Calculated properties

reaction Rh(EtCp)(cod)* + O* → Rh(EtCp)* + cyclo[CH(O)CH2CH2CHCHCH2CH2CH]* on Rh(211) precovered with 7.9 O per nm², 1.78 nm² cell, cod: 1,5-cyclooctadiene | r²SCAN+rVV10//rev-vdW-DF2 (remark: the same calculation in rev-vdW-DF2 missed its lab check on clean surfaces' barriers; the layer rearranges into a higher form than its reference, and a lower one may exist; the barrier may be too high, as the path starts above the reactants' lowest state; only an estimate, as no saddle converged; the slab's lower magnetic state isn't used) | ETS − EIS, with the reactants adsorbed separately as the initial state: 2.51 eV